Computed values

orthorhombic ordered PtGe₀.₅Si₀.₅ in #26, +1.5% shear strain between [100] and [001] by DFT (PBE) => ⟨dNN⟩ 2.447 Å, minimum first-shell coordination distance d_min of Si 2.404 Å, distance from Si to its farthest first-shell neighbor 3.006 Å
rhombohedral Ti₄Pt₃NiGe₄ in #160, +3% biaxial strain in the (0001) plane, other dimensions held by DFT (r2SCAN) => ⟨dNN⟩ 2.555 Å, minimum first-shell coordination distance d_min of Ni 2.436 Å, distance from Ni to its farthest first-shell neighbor 2.582 Å
orthorhombic TaNbV₂N₄ in #25, +3% biaxial strain in the (001) plane, other dimensions held by DFT (PBEsol) => ⟨dNN⟩ 2.160 Å, minimum first-shell coordination distance d_min of N 2.146 Å, distance from N to its farthest first-shell neighbor 2.208 Å
ZnHgBr4, sheet, +2.4% biaxial strain in its plane by DFT (PBEsol) => ⟨dNN⟩ 2.662 Å, geometric thickness (center to center of the outermost atoms) 2.991 Å, minimum first-shell coordination distance d_min of Zn 2.610 Å, distance from Zn to its farthest first-shell neighbor 2.665 Å